Simulation summary

compound  symmetry  case  theory  remark  magnetic moment [μB per atom]  experiment
tetragonal AlPu  P4/mmm, No. 123  -  PBEsol+D3(BJ)-ATM  -  2.32  -
monoclinic Li2S3U  C2/m, No. 12  -  rMS-RPBEl  -  0.33  -
tetragonal CoNi6W  P4/mmm, No. 123  -  PBEsol+SOC  -  0.34  -
monoclinic Ba2CoHgO4  P2/m, No. 10  -  r2SCAN meta-GGA  -  0.38  -
rhombohedral GeHgMn2O6  R3, No. 146  -  GGA-PBEsol  -  0.20  -
rhombohedral Ag2MgMn2O6  R-3, No. 148  -  PBEsol+SOC  -  0.55  -
rhombohedral KPrS2  R-3m, No. 166  under biaxial strain of +1.6% in the (0001) plane  r2SCAN meta-GGA  -  0.50  -
tetragonal Cl2CrFIn  P4/mmm, No. 123  moments aligned ↑↑↓  DFT-LDA  -  0.27  -
orthorhombic GeMn4Si3Sr2  Amm2, No. 38  -  r2SCAN meta-GGA  doubtful: the cells may be in different spin or electronic states, so their differences needn't come from the stated change  1.57  -
cubic CoFeTaTi  F-43m, No. 216  under biaxial strain of -3% in the (001) plane  mBEEF  -  0.47  -
hexagonal Cl3CoCs  P63/mmc, No. 194  under biaxial strain of +0.75% in the (0001) plane  DFT-LDA  -  0.60  -
cubic Ba2FeO6Pb  Fm-3m, No. 225  -  LDA+U+SOC  not the ground state  0.40  -
rhombohedral BiCl6V  R-3, No. 148  uniaxially strained by +2% along [0001]  HSEsol  -  0.25  -
hexagonal AlCoLa3S7  P63, No. 173  spin-polarized, FM  r2SCAN meta-GGA  -  0.25  -
2H-CsF3Ni  -  spin-polarized, FM  PBEsol+SOC  -  0.40  CsF3Ni (phase not stated): saturation moment per atom 0.12 μB (4.2 K, not the form ordering near 2.7 K)
tetragonal CaFe2Si2  I4/mmm, No. 139  -  PBEsol+SOC  -  0.27  -